DFT results

According to r²SCAN, In2Al4P5Sb (space group P3m1) (+1.5% biaxial strain in the (10-10) plane, other dimensions held) has a strain energy of 5.828 meV per atom and an avg. in-plane stress (+ = tension) of 2.582 GPa.

According to MACE-MPA-0 (machine-learned potential), Ga2S3 (space group Cm) (-0.8% uniaxial strain along [001]) has a strain energy of 0.173 meV per atom and a uniaxial stress (tension positive) of -0.278 GPa.

According to rev-vdW-DF2, Ag2WBr6 (space group R-3) (+0.75% biaxial strain in the (0001) plane) has a strain energy of 0.391 meV per atom and an avg. in-plane stress (+ = tension) of 0.388 GPa.

According to r²SCAN, SnGeSeTe (space group R3m) (ε_biax = -2% in the (101̄0) plane) has a strain energy of 4.344 meV per atom and an avg. in-plane stress (+ = tension) of -1.240 GPa.

At the r²SCAN level, ZnAg₂SiSe₂Te₂ (space group C2) (uniaxial [100] strain of +1%) shows a strain energy of 0.342 meV per atom and a uniaxial stress (tension positive) of 0.425 GPa.

According to r²SCAN, SrSnO₃ (strontium stannate) (space group Imma) (uniaxial [010] strain of +3.6%) has a strain energy of 11.11 meV per atom and a uniaxial stress (tension positive) of 7.356 GPa.

At the PET-OMat-S (machine-learned potential) level, L10 FeNi (space group P4/mmm) (shear strain of +1.12% between the [001] and [100] directions) shows a strain energy of 0.540 meV per atom and a shear stress of 1.371 GPa.

At the PET-OMAD-S (machine-learned potential) level, SnGa₆Pd₈Ge (space group R3) (ε_biax = +1% in the (0001) plane) shows a strain energy of 1.704 meV per atom and an avg. in-plane stress (+ = tension) of 1.768 GPa.

According to PET-OMat-S (machine-learned potential), Ni₂La₃S₆ (space group I4/mmm) ((001)-plane biaxial strain: +2.4%, cell clamped out of plane) has a strain energy of 13.31 meV per atom and an avg. in-plane stress (+ = tension) of 3.890 GPa.

At the PBEsol level, Ag2ZnSnS3Te (space group Cm) (+4.5% shear strain between [100] and [010]) shows a strain energy of 1.319 meV per atom and a shear stress of 0.391 GPa.

At the r²SCAN level, Ti₃Te₄ (space group R3̄) (ε_biax = +1% in the (0001) plane) shows a strain energy of 0.697 meV per atom and an avg. in-plane stress (+ = tension) of 0.387 GPa.

At the PET-OMat-S+D3(BJ) (machine-learned potential) level, CaPS₃ (space group R3̄) (uniaxial [11̄00] strain of +3%) shows a strain energy of 3.412 meV per atom and a uniaxial stress (tension positive) of 1.614 GPa.

According to PBEsol, Ti₂FeSi₂ (space group P4/mbm) ((100)-plane biaxial strain: +1.5%, cell clamped out of plane) (remark: doubtful) has a strain energy of 6.461 meV per atom.

According to r2SCAN+D3(BJ), C8H8N18O8 (space group P-1) (+2% biaxial strain in the (001) plane, other dimensions held) has a strain energy of 1.063 meV per atom and an avg. in-plane stress (+ = tension) of 0.844 GPa.

According to rev-vdW-DF2, HfTe₅ (hafnium pentatelluride) (space group Cmcm) (uniaxial [001] strain of +3%) has a strain energy of 5.201 meV per atom and a uniaxial stress (tension positive) of 1.737 GPa.

At the PBEsol level, Bi₂Zn₂Ba (space group I4/mmm) (+1.5% strain along the [110] axis, no transverse cell relaxation) (remark: doubtful) shows a strain energy of 0.982 meV per atom.

According to revTPSS, rock-salt YN (space group Fm-3m) (-0.5% biaxial strain in the (111) plane) has a strain energy of 0.968 meV per atom and an avg. in-plane stress (+ = tension) of -1.887 GPa.

According to PET-OMat-S (machine-learned potential), Cu₂SrSe₄ (space group I4₁/a) (ε_biax = +3.6% in the (001) plane) has a strain energy of 17.09 meV per atom and an avg. in-plane stress (+ = tension) of 2.822 GPa.

At the GFN1-xTB (tight binding) level, MoTiS₄ (space group P6̄m2) (ε_biax = +1% in the (0001) plane) (remark: doubtful: it relaxed to a cell whose proportions differ from the given one's by over 8%) shows a strain energy of 2.217 meV per atom and an avg. in-plane stress (+ = tension) of 1.741 GPa.

According to r2SCAN+D3(BJ), CHN₅O₃ (space group Cc) (-2.4% strain along the [001] axis, no transverse cell relaxation) has a strain energy of 0.581 meV per atom and a uniaxial stress (tension positive) of -0.750 GPa.

According to PET-OMat-S (machine-learned potential), AlMnRuZr (space group F4̄3m) (+1.6% strain along the [001] axis, no transverse cell relaxation) has a strain energy of 2.188 meV per atom and a uniaxial stress (tension positive) of 2.836 GPa.

At the MEAM (force field) level, Cr2Mn (space group C2/m) (+3% biaxial strain in the (010) plane, other dimensions held) shows a strain energy of 22.78 meV per atom and an avg. in-plane stress (+ = tension) of 9.226 GPa.

At the MACE-MPA-0 (machine-learned potential) level, WV₂O₈ (space group Cmm2) (ε_biax = +1% in the (001) plane) shows a strain energy of 2.959 meV per atom and an avg. in-plane stress (+ = tension) of 3.553 GPa.

At the AM05 level, α-lithium nitride (ε_biax = -1% in the (0001) plane) shows a strain energy of 1.195 meV per atom and an avg. in-plane stress (+ = tension) of -1.618 GPa.

According to GAM, Ga5As2Sb3 (space group I-4m2) (+0.8% uniaxial strain along [110]) has a strain energy of 0.248 meV per atom and a uniaxial stress (tension positive) of 0.468 GPa.

At the LDA level, Bi₂TeI (space group R3̄m) (ε_biax = -2.4% in the (0001) plane) shows a strain energy of 6.899 meV per atom and an avg. in-plane stress (+ = tension) of -1.339 GPa.

At the MACE-MPA-0 (machine-learned potential) level, HfCoGe (space group Pnma) (+2.4% biaxial strain in the (001) plane) shows a strain energy of 12.89 meV per atom and an avg. in-plane stress (+ = tension) of 5.496 GPa.

According to HSEsol, Al₅Mn₂Mo (space group I4/mmm) (uniaxial [100] strain of -3%) (remark: doubtful) has a strain energy of 6.365 meV per atom and a uniaxial stress (tension positive) of -4.415 GPa.

At the r2SCAN+D3(BJ)-ATM level, N-niobium pentoxide (ε_biax = -1.2% in the (001) plane) shows a strain energy of 5.072 meV per atom and an avg. in-plane stress (+ = tension) of -4.766 GPa.

According to PBEsol, BaYb2NiO5 (space group Immm) (+0.75% uniaxial strain along [001]) (remark: doubtful) has a strain energy of 0.406 meV per atom and a uniaxial stress (tension positive) of 1.515 GPa.

According to PBEsol, ScTe₂ (space group Immm) (uniaxial [010] strain of +1%) (remark: doubtful) has a strain energy of 0.963 meV per atom.

At the MACE-MPA-0 (machine-learned potential) level, Sn₃Rh₇ (space group C2/m) (+3% strain along the [010] axis, no transverse cell relaxation) shows a strain energy of 10.14 meV per atom and a uniaxial stress (tension positive) of 6.513 GPa.